Computed values

r²SCAN gives the (100) surface plane of orthorhombic VNiSi in Pnma, #62 (outermost layer V, subsurface Ni) a site-projected magnetic moment of the outermost V atoms of 2.08 μB.

r²SCAN gives the (101) surface plane of orthorhombic YbSb2S4 in Pnma, #62 (outermost layer S, subsurface Sb) a site-projected magnetic moment of the outermost Yb atoms of 0.51 μB.

r²SCAN predicts that the (20-1) surface of CrNb2Se4 in C2/m (ending in Se over Se and Nb) has a site-projected magnetic moment of the outermost Cr atoms of 3.31 μB.

r²SCAN+U predicts that the (001) surface plane of triclinic LuV2O6 in P-1, #2 (outermost layer O, subsurface O and V) has a site-projected magnetic moment of the outermost V atoms of 0.03 μB.

r²SCAN predicts that the (0001) surface plane of hcp Ni (outermost layer Ni, subsurface Ni) has a site-projected magnetic moment of the outermost Ni atoms of 0.87 μB.

r²SCAN+U gives the (101) surface plane of tetragonal FeV2O4 in I41/a, #88 (outermost layer a half-occupied layer of V, subsurface Fe) a site-projected magnetic moment of the outermost V atoms of 1.99 μB and a site-projected magnetic moment of the outermost Fe atoms of 3.21 μB.

r²SCAN predicts that the (010) surface plane of triclinic EuMo6S8 (outermost layer a half-occupied layer of Eu, subsurface S) has a site-projected magnetic moment of the outermost Eu atoms of 6.59 μB.

r²SCAN+rVV10 predicts that the (01-12) surface plane of rhombohedral Li(O2)4 in R-3m, #166 (outermost layer 2 O, subsurface 2 O and Li) has a site-projected magnetic moment of the outermost O atoms of 0.55 μB.

r²SCAN predicts that the (100) surface plane of orthorhombic LaCrSe3 in Pnma, #62 (outermost layer Se, subsurface La) has a site-projected magnetic moment of the outermost Cr atoms of 2.96 μB.

r²SCAN+U gives the (100) surface plane of triclinic RbMnO2 in P-1, #2 (outermost layer Rb, subsurface Rb and Rb) a site-projected magnetic moment of the outermost Mn atoms of 3.22 μB.

r²SCAN+U gives the (001) surface plane of cryolite-type Na3VF6 (outermost layer Na, subsurface F) a site-projected magnetic moment of the outermost V atoms of 1.51 μB.

r²SCAN gives the (100) surface plane of monoclinic Gd2AlGe2 in C2/c, #15 (outermost layer Gd, subsurface Ge) a site-projected magnetic moment of the outermost Gd atoms of 7.11 μB.

r²SCAN predicts that the (100) surface of VFeSb in F-43m (ending in half a plane of Fe over VSb) has a site-projected magnetic moment of the outermost Fe atoms of 2.61 μB and a site-projected magnetic moment of the outermost V atoms of 2.07 μB.

r²SCAN gives the (10-11) surface plane of hexagonal TiBi in P63/mmc, #194 (outermost layer a half-occupied layer of Ti, subsurface Bi) a site-projected magnetic moment of the outermost Ti atoms of 0.24 μB.

r²SCAN gives the (001) surface plane of triclinic NaCuZr2F11 in P-1, #2 (outermost layer a half-occupied layer of Na, subsurface F) a site-projected magnetic moment of the outermost Cu atoms of 0.80 μB.

r²SCAN gives the (110) surface plane of cubic ScHfCoIr in F-43m, #216 (outermost layer ScHfCoIr, subsurface ScHfCoIr) a site-projected magnetic moment of the outermost Co atoms of 1.47 μB.

r²SCAN predicts that the (010) surface plane of orthorhombic Ti3VC2 in Imma, #74 (outermost layer Ti, subsurface TiVC2) has a site-projected magnetic moment of the outermost V atoms of 0.46 μB.

r²SCAN predicts that the (001) surface plane of tetragonal Ti2CrPt in P4/mmm, #123 (outermost layer a half-occupied layer of Pt, subsurface Ti) has a site-projected magnetic moment of the outermost Ti atoms of 0.44 μB and a site-projected magnetic moment of the outermost Cr atoms of 1.33 μB.

r²SCAN+rVV10 gives the (0001) surface of Mn2TiS6 in P-3m1 (ending in S over Mn, S and S) a site-projected magnetic moment of the outermost Mn atoms of 3.03 μB.

r²SCAN+U predicts that the (100) surface of MgFeAlO4 in P4122 (ending in half a plane of Fe over 2 O) has a site-projected magnetic moment of the outermost Fe atoms of 3.63 μB.

r²SCAN predicts that the (10-11) surface plane of D019 Fe3Ga (outermost layer 2 Fe, subsurface FeGa) has a site-projected magnetic moment of the outermost Fe atoms of 2.91 μB.

r²SCAN+U predicts that the (10-10) surface plane of trigonal LaCrTeO6 in P-31c, #163 (outermost layer Cr (out of CrTe), subsurface a half-occupied layer of O, a half-occupied layer of O, Te (out of CrTe) and La2O4) has a site-projected magnetic moment of the outermost Cr atoms of 2.29 μB.

r²SCAN+U gives the (011) surface plane of monoclinic SrCrP2O7 in P21/c, #14 (outermost layer Sr, subsurface a half-occupied layer of O, Cr and O) a site-projected magnetic moment of the outermost Cr atoms of 2.99 μB.

r²SCAN gives the (111) surface plane of cubic Ba2CaIrO6 in Fm-3m, #225 (outermost layer a half-occupied layer of Ca, subsurface Ba) a site-projected magnetic moment of the outermost Ir atoms of 1.07 μB.